Calculated properties

Q: What does PBEsol give for Al3InSe4 (aluminum indium selenide) [Pm-3m, #221] (uniaxial strain ∥ [110]: -0.8%)?
A: The strain-induced change in total energy is 0.177 meV/atom and the uniaxial normal stress (compression negative) is -0.321 GPa.

Q: What does PET-MAD-S 1.6+D3(BJ) (machine-learned potential) give for calcium ferrite-type strontium indium oxide (+1.6% biaxial strain in (001), no Poisson relaxation)?
A: The strain-induced change in total energy is 6.753 meV/atom and the mean in-plane stress (negative in compression) is 4.949 GPa.

Q: What does PET-OMat-S+D3(BJ) (machine-learned potential) give for zincblende magnesium selenide (under biaxial strain of -1.6% in the (001) plane)?
A: The strain-induced change in total energy is 1.687 meV/atom and the mean in-plane stress (negative in compression) is -0.673 GPa.

Task: estimate the PET-OMAD-S (machine-learned potential) result for AgCd2GaTe4 (silver cadmium gallium telluride) [I-42m, #121] (+1% biaxial strain in (001), no Poisson relaxation).
Answer: strain-induced change in total energy 1.858 meV/atom and mean in-plane stress (negative in compression) 0.900 GPa

Q: What does r2SCAN give for HgGa4Sb4Te [R3m, #160] (uniaxial strain ∥ [11-20]: +1%)?
A: The strain-induced change in total energy is 0.689 meV/atom and the uniaxial normal stress (compression negative) is 0.728 GPa.

Task: estimate the r²SCAN+rVV10 result for Sn3Ge2S10 [P-3m1, #164] (under biaxial strain of -1.6% in the (0001) plane).
Answer: strain-induced change in total energy 6.333 meV/atom and mean in-plane stress (negative in compression) -2.998 GPa

Task: estimate the r2SCAN result for kesterite copper zinc tin sulphide (uniaxial strain ∥ [001]: +3%).
Answer: strain-induced change in total energy 3.058 meV/atom and uniaxial normal stress (compression negative) 1.706 GPa

Q: What does vdW-DF3-opt1 give for SnGe7C2 [I-4m2, #119] (under biaxial strain of +2% in the (100) plane)?
A: The strain-induced change in total energy is 7.635 meV/atom and the mean in-plane stress (negative in compression) is 2.791 GPa.

Task: estimate the PBEsol result for InAl4N5 [R-3m] (-0.8% biaxial strain in the (0001) plane).
Answer: strain-induced change in total energy 2.412 meV/atom and mean in-plane stress (negative in compression) -5.149 GPa

Q: What does PET-OMat-S (machine-learned potential) give for antiperovskite tetracobalt nitride (uniaxial strain ∥ [111]: -2%)?
A: The strain-induced change in total energy is 2.953 meV/atom and the uniaxial normal stress (compression negative) is -4.501 GPa.

Task: estimate the Tersoff (force field) result for wurtzite beryllium monoxide (uniaxial strain ∥ [11-20]: -1%).
Answer: strain-induced change in total energy 1.021 meV/atom and uniaxial normal stress (compression negative) -4.454 GPa

Q: What does PBEsol give for Mg2ZnO3 [I4/mmm] (-2.4% uniaxial strain along [110])?
A: The strain-induced change in total energy is 4.217 meV/atom and the uniaxial normal stress (compression negative) is -5.949 GPa.

Q: What does r2SCAN give for Sc2O2S (scandium oxysulphide) [P-3m1, #164] (under biaxial strain of +3% in the (0001) plane)?
A: The strain-induced change in total energy is 18.73 meV/atom and the mean in-plane stress (negative in compression) is 7.138 GPa.

Task: estimate the CHGNet 0.3.0 (machine-learned potential) result for AlBN2 [P3m1, #156] (sheared by +4.5% between the [11-20] and [1-100] axes).
Answer: strain-induced change in total energy -14.82 meV/atom and shear stress -6.680 GPa

Q: What does rev-vdW-DF2 give for RuAl2 [Fddd] (+0.5% biaxial strain in the (100) plane)?
A: The strain-induced change in total energy is 0.808 meV/atom and the mean in-plane stress (negative in compression) is 1.830 GPa.

Task: estimate the PET-MAD-S 1.6 (machine-learned potential) result for ZnTlAlSe3Te [P1, #1] (under biaxial strain of -1% in the (001) plane).
Answer: strain-induced change in total energy 1.102 meV/atom and mean in-plane stress (negative in compression) -0.632 GPa